First-principles data

tetragonal LiNi2Cu3 [No. 99] was studied in r2SCAN+rVV10, where its volume equals 11.0 Å³/atom.